Computed values

| compound | symmetry | system | method | remark | result | measured |
|---|---|---|---|---|---|---|
| orthorhombic tungstic oxide | Pbcn, #60 | - | DFT-PBEsol | - | calculated widest gap near the Fermi level 1.412 eV; calculated gap between filled and empty levels 1.412 eV | WO3 (P21/c): band gap 2.7 eV (indirect) |
| cubic yttrium(III) oxide | - | Pb at the Y position (Pb(Y)) (site 1 of 2), 1 in 16 | HSEsol | - | calculated widest gap near the Fermi level 2.773 eV; calculated gap between filled and empty levels 0.942 eV; net spin moment of the cell 1 μB; largest spin moment on one atom 0.223 μB | undoped Y2O3 (Ia-3): band gap 5.6 eV (approximate value) |
| α-gallia | - | Hg at the Ga position (Hg(Ga)), 1 in 16 | DFT-HSE06 | - | calculated widest gap near the Fermi level 2.811 eV; calculated gap between filled and empty levels 0.000 eV; net spin moment of the cell 1 μB; largest spin moment on one atom 0.201 μB | undoped Ga2O3 (α, corundum, R-3c): band gap 5.1 eV |
| SrTaNO2 | I4cm | La substituting for Sr, 1 in 8 | optB88-vdW | - | calculated widest gap near the Fermi level 1.294 eV; calculated gap between filled and empty levels 0.000 eV | undoped SrTaNO2 (perovskite, I4/mcm): optical gap 2.1 eV (powder, from absorption onset wavelength, diffuse reflectance) |
| LaAuS2 | Pbcm | - | optB88-vdW | - | calculated widest gap near the Fermi level 1.341 eV; calculated gap between filled and empty levels 1.341 eV | - |
| Pb3CdSSe3 | P1, #1 | - | DD-RSH-CAM | - | calculated widest gap near the Fermi level 1.215 eV; calculated gap between filled and empty levels 1.215 eV | - |
| stannite Cu2ZnGeSe4 | I-42m | Li substituting for Cu, 1 in 8 | LC-ωPBE | - | calculated widest gap near the Fermi level 5.845 eV; calculated gap between filled and empty levels 5.845 eV | undoped Cu2ZnGeSe4 (phase not stated): band gap 1.63 eV (direct) |
| K3MoO3F3 | R3, #146 | - | M06 | - | calculated widest gap near the Fermi level 6.520 eV; calculated gap between filled and empty levels 6.520 eV | - |
| zinc gallium oxide (ZnGa2O4) | Imma, #74 | neutral Zn vacancy (V(Zn)), 28-atom cell | DFT-HSE06 | doubtful: the run may have ended in a false, metastable or unconverged electronic or spin state | calculated widest gap near the Fermi level 2.055 eV; calculated gap between filled and empty levels 0.000 eV; largest spin moment on one atom 0.333 μB | - |
| MgMnCr4Se8 | I-4m2, #119 | Co at the Cr position (Co(Cr)), 1 in 8 | DFT-PBEsol | - | calculated widest gap near the Fermi level 0.242 eV; calculated gap between filled and empty levels 0.242 eV | - |
| MgBeSi2As4 | I-4 | - | DFT-HSE06 | - | calculated widest gap near the Fermi level 1.802 eV; calculated gap between filled and empty levels 1.802 eV | - |
| InGa6P7 | R3, #146 | neutral P vacancy (V(P)) (site 3 of 3), 28-atom cell | DFT-HSE06 | - | calculated widest gap near the Fermi level 1.427 eV; calculated gap between filled and empty levels 0.000 eV; net spin moment of the cell 0.999 μB; largest spin moment on one atom 0.097 μB | - |
| Na2BiSbTe4 | P2/m, #10 | neutral Sb on the Bi site (Sb(Bi)), 32-atom cell | DFT (LDA) | - | calculated widest gap near the Fermi level 0.749 eV; calculated gap between filled and empty levels 0.749 eV | - |
| In4Al4P3As5 | Cm | neutral As-on-Al antisite (next to 1 As and 3 P), 32-atom cell | vdW-DF3-opt2 | - | calculated widest gap near the Fermi level 0.302 eV; calculated gap between filled and empty levels 0.302 eV | - |
| Cd4Zn3S6Se | R3m | neutral Cd vacancy (site 2 of 4), 42-atom cell | DFT (LDA) | - | calculated widest gap near the Fermi level 0.883 eV; calculated gap between filled and empty levels 0.000 eV | - |
| SrAg2S2 | P-3m1, #164 | Na at the Sr position (Na(Sr)), 1 in 9 | DFT-r2SCAN | - | calculated widest gap near the Fermi level 1.252 eV; calculated gap between filled and empty levels 0.000 eV | - |